1. cubic CeO2, substitutional iridium on the cerium site (Ir(Ce)): DFT (r2SCAN) (remark: this charge state isn't settled) distance from the Ir atom to its nearest neighbour, O (charge +7) 1.86 Å, displacement of the Ir atom from the lattice site (charge +7) 0.56 Å, distance from the Ir atom to its nearest neighbour, O (charge +6) 1.88 Å, displacement of the Ir atom from the lattice site (charge +6) 0.54 Å, distance from the Ir atom to its nearest neighbour, O (charge +4) 1.97 Å, displacement of the Ir atom from the lattice site (charge +4) 0.39 Å